DFT-PBEsol gives phosphorus substituted for silicon at the (111) twin boundary in MnP-structured NiSi (one solute atom per 1.14 nm²) (remark: not checked against measurements) a segregation energy at the most stable site, relative to a substitutional site in bulk NiSi (negative = favorable segregation) of -0.38 eV.